Computed values

With PET-OMat-S+D3(BJ) (machine-learned potential), we obtain for La2 N2 Se2 Sn1 in I4/mmm a Voigt–Reuss–Hill shear modulus of 54.01 GPa, a Young's modulus E in the Hill approximation of 135.9 GPa, a second-order elastic constant C$_{11}$ of 189.2 GPa, a second-order elastic constant C$_{12}$ of 100.8 GPa, a second-order elastic constant C$_{13}$ of 40.19 GPa and a second-order elastic constant C$_{33}$ of 135.0 GPa.

With MVS, we obtain for Se2 Sn1 Te4 Zn5 in P3m1 a conduction-band effective mass of 0.85 m_e.

Calculations on In3 O6 Sc1 in R$\bar{3}$ (+3.6% shear strain between [11-20] and [0001]) with r2SCAN meta-GGA (remark: doubtful) yield a harmonic mean of the directional hole effective masses of 2.153 m_e.

Calculations on C2 Cl1 N1 O1 in P$\bar{1}$ with HSE06+D3 (remark: doubtful) yield a harmonic mean of the directional hole effective masses of 5.156 m_e.

With DFT-LDA, we obtain for Pu1 Tl3 in Pm$\bar{3}$m a net spin moment of 0.0 μB per atom.

Calculations on Ba2 Br1 Cl1 Cu1 O2 in I4mm with MACE-MPA-0 (machine-learned potential) yield a lowest zone-centre optic mode frequency (negative when imaginary) of 60.62 1/cm.

Calculations on CrRu3 in Pm-3m (+0.8% uniaxial strain along [001]) with r2SCAN meta-GGA yield an atomic volume of 13 Å^3/atom.

Calculations on RuCoSi in P4/nmm (+3% biaxial strain in the (001) plane) with r2SCAN-L yield a net spin moment of 0.4 μB per atom.

Calculations on CaFeRhP2 in C2 with GGA-PBEsol (remark: doubtful: it relaxed to a cell whose proportions differ from the given one's by over 8%) yield an atomic volume of 15 Å^3/atom.

With GGA-PBEsol, we obtain for Co1 Fe1 Ni2 in I4/mmm (+1.2% biaxial strain in the (001) plane) a net spin moment of 1.4 μB per atom.

With MACE-MPA-0 (machine-learned potential), we obtain for Mg1 Pb3 Se2 Te2 in Cmmm a bulk modulus K of 43 GPa.

With SevenNet-0 (machine-learned potential), we obtain for Sc2Ir3PdSi4 in P-4m2 a second-order elastic constant C$_{44}$ of 15.09 GPa, a VRH Poisson's ratio of 0.459, a longitudinal wave velocity of the polycrystalline aggregate of 4.545 km s⁻¹, a transverse acoustic velocity v$_{T}$ in polycrystalline form of 1.250 km s⁻¹ and a Debye temperature Θ$_{D}$ from the average sound velocity of 167.8 K.

With HSE06 hybrid DFT, we obtain for Rh4 Si6 Y1 in I$\bar{4}$2m a calculated band gap of 0.0 eV.

With GGA-PBEsol, we obtain for Cu1 Mg1 Rb1 Te2 in I$\bar{4}$m2 a total (electronic + ionic) dielectric constant of 11.

With HSE06 hybrid DFT, we obtain for La1 S2 Tl1 in R$\bar{3}$m a calculated band gap of 2.7 eV.

With GGA-PBEsol, we obtain for Ga1 Nb2 in I4/mmm (on the lattice of Nb2Sn) (remark: doubtful: differences from other cells or methods may come from unequal k-meshes, smearings or other settings) a bulk modulus K of 102 GPa.